Ta2NbMo2 (space group C2/m) by r2SCAN meta-GGA => total DOS at the Fermi energy calculated with SOC 0.75 per eV per atom
Rb₄ScU₃S₈ (space group R-3m, rhombohedral) by r2SCAN+rVV10 => total DOS at the Fermi energy calculated with SOC 0.18 per eV per atom
La₂Rh₂Sn (space group C2/c, monoclinic) by r2SCAN meta-GGA => total DOS at the Fermi energy calculated with SOC 0.68 per eV per atom
ScPt6Zn (space group P4/mmm) by r2SCAN meta-GGA => total DOS at the Fermi energy calculated with SOC 0.72 per eV per atom, cohesive energy per atom with spin-orbit coupling (SOC) 5.27 eV per atom
Nb₃VTe₆ (space group P6₃22, hexagonal) by r2SCAN+rVV10 => total DOS at the Fermi energy calculated with SOC 0.15 per eV per atom
CaAgSnTe₃ (space group P2₁/m, monoclinic) by r2SCAN+rVV10 => total DOS at the Fermi energy calculated with SOC 0.47 per eV per atom
La₂YRh₄Sn₃ (space group P-4m2, tetragonal) by r2SCAN meta-GGA => total DOS at the Fermi energy calculated with SOC 0.60 per eV per atom
LaPt₂O₄ (space group I4₁/a, tetragonal) by r2SCAN meta-GGA => total DOS at the Fermi energy calculated with SOC 0.47 per eV per atom, cohesive energy per atom with spin-orbit coupling (SOC) 5.44 eV per atom
La₂EuRhPt₂Pb₃ (space group Amm2, orthorhombic) by r2SCAN meta-GGA => total DOS at the Fermi energy calculated with SOC 0.79 per eV per atom
Ba₂Pt₄CuGe₃ (space group P-4m2, tetragonal) by r2SCAN meta-GGA => total DOS at the Fermi energy calculated with SOC 0.53 per eV per atom
Rb2NpO5 (space group P4/mmm) by r2SCAN meta-GGA => total DOS at the Fermi energy calculated with SOC 0.63 per eV per atom
Cu₅SnP (space group P4/mmm, tetragonal) by r2SCAN meta-GGA => total DOS at the Fermi energy calculated with SOC 0.25 per eV per atom